reaction CHCHCCHCHC* + O* → CCHCHCCHC* + OH* on the Ru(10-11) surface; r2SCAN+rVV10//rev-vdW-DF2 (remark: not checked against measurements); reaction energy for separately adsorbed reactants and products: -0.01 eV
dimerized Si(100) slab (2×1 reconstruction, one terminal H per dimer atom), gain peak (mostly the symmetric C-H stretch of CH3 bonded to Si) in the infrared difference spectrum (after less before, reacting groups only, field normal to the surface, 20 cm-1 line width) of the step Si-H* + SiMe3(NMe2) → Si-SiMe3* + HNMe2, 1.2 nm² supercell; r2SCAN+rVV10 (remark: the product may have lower forms); harmonic vibrational wavenumber ν̃: 3009 cm-1
amorphous SiO2 with 4.1 OH per nm², reaction [C7H17NO2Si]H* + Hf(NMe2)4 → [C7H17NO2Si]Hf(NMe2)3* + HNMe2 (Hf(NMe2)4 = tetrakis(dimethylamido)hafnium) at a full inhibitor layer of (3-aminopropyl)triethoxysilane (bound by APTES + H* → SiC7H18NO2* + C2H6O; 1.4 per nm²), 1.45 nm² cell, gas at 10 Pa; transition-state theory on r2SCAN+rVV10 (remark: not checked against measurements; a higher saddle may lie on the way; one patch of a glass that a learned potential made; the slab has a lower form; with estimated vibrations); log10 of the pre-exponential factor for the reaction from the adsorbed state in s⁻¹ at 250 °C: 12.6; log10 of the rate constant from the adsorbed state in s⁻¹ at 250 °C: 9.0
hydroxylated α-Al2O3(0001), with 15.3 bridging OH per nm², band of the O-H stretch of hydrogen-bonded OH bonded to two Al (the highest in wavenumber of 3 such; one mode per cell) at the reacting site after the step O-H* + MoF6 → O-MoF5* + HF, 1.4 nm² cell; rev-vdW-DF2 (remark: the product may have lower forms); ⟨d⟩ of the stretching bonds: 0.969 angstrom
the reaction SiH2F2* → SiH2F* + F* on Si-terminated CoSi2(111); optB88-vdW//rev-vdW-DF2 (remark: not checked against measurements); reaction energy for separately adsorbed reactants and products: -0.30 eV
a-Si2N2O (NH2: 1.7 nm⁻², OH: 3.4 nm⁻², NH: 3.4 nm⁻²), SiHCl3 adsorbed, 1.18 nm² surface unit cell; transition-state theory on optB88-vdW//r2SCAN+rVV10 (remark: not checked against measurements; includes a surface proton's move; one patch of a glass that a learned potential made; the slab has a lower form); 150 °C rate constant for desorption as the intact molecule, as log10(k/s⁻¹): 12.4
monoclinic Ga2O3, Hg_Ga defect, ground-state structure at each charge state q; DD-r2SCAN (remark: not checked against measurements); defect relaxation volume in charge state +1 at EF = E_VBM: 9.2 Å³; charge-state +1 relaxation volume, Fermi level pinned to the conduction band edge: 16.3 Å³
CH3CH(CH3)CH3(ads) → CH3CH(CH2)CH3(ads) + H(ads) on Al-terminated γ-TiAl(110); RPBE//rev-vdW-DF2; transition-state energy relative to the gas-phase reactant: 1.97 eV